With binary-encounter-Bethe (BEB) theory on Hartree-Fock orbitals with an ωB97M-V threshold, we obtain for gaseous GaH3(OMe2) (name: (dimethyl ether)trihydridogallium) (remark: not checked against measurements) a total EI cross section (100 eV) of 11.1 Å², a total EI cross section (200 eV) of 8.99 Å², a total EI cross section (500 eV) of 5.50 Å² and a total EI cross section (1000 eV) of 3.43 Å².